Computed values

With DFT-r2SCAN, we obtain for Cu8Ge in I4/mmm, no. 139 a formation energy of 0.01 eV per atom.